Compound & Symmetry & Case & Functional & Calculated band gap [eV] & experiment \\
\hline
Pd6AlSn2(10-10) & No. 189 & 6.1-Å-thick slab & PBEsol & 0.00 & - \\
Ir2CoZn & No. 160 & - & PBEsol & 0.00 & - \\
Ac4CoCl5 & No. 71 & - & r2SCAN & 0.00 & - \\
Ti3Cu2Pb3 & No. 189 & - & PBEsol & 0.00 & - \\
HfNbTi2O8 & No. 65 & - & HSE06 & 0.00 & - \\
TaCuGe(001) & No. 62 & 14.7-Å-thick slab & HSE06 & 0.00 & - \\
BaSb2Al2O7 & No. 155 & - & PBE0 & 5.17 & - \\
Nb4CrSi3 & I4/mcm & (101) surface, 10.9 Å film & r2SCAN & 0.00 & - \\
KRbGeI4 & No. 63 & - & HSE06 & 1.44 & - \\
TaMo8(110) & No. 139 & 20.0-Å-thick slab & r2SCAN & 0.00 & - \\
ordered Na0.5Li0.5RaAgAs2 & No. 21 & - & PBEsol & 0.00 & - \\
Sc4RhPd3 & No. 123 & - & r2SCAN+SOC & 0.00 & - \\
ZrIr2Zn & No. 225 & - & r2SCAN+SOC & 0.00 & - \\
TaV3Te8 & No. 166 & - & HSE06+D3(BJ) & 0.00 & - \\
ordered MoAs0.5P0.5 & No. 26 & - & HSEsol & 0.00 & - \\
Ba3PdO4 & No. 139 & - & HSE06 & 3.73 & - \\
SrPd2InSi & No. 129 & - & PBEsol & 0.00 & - \\
Ta4RhSn & No. 97 & - & HSE06 & 0.00 & - \\
TaNb3Ir5 & No. 44 & - & PBEsol+DMFT & 0.00 & - \\
RbCaF3(100) & No. 127 & 12.5-Å-thick slab & HISS & 8.50 & bulk RbCaF3 (Pm-3m): band gap 10.9 eV \\
Y6GaSn2(10-10) & No. 189 & 14.2-Å-thick slab & BEEF-vdW & 0.00 & - \\
ZrIrCu & No. 63 & - & HSE03 & 0.00 & - \\
Au2MgSiS3Se & Cm & - & PBE0-1/3 & 3.18 & - \\
Cu11Al(10-10) & No. 189 & 7.6-Å-thick slab & HSEsol & 0.00 & - \\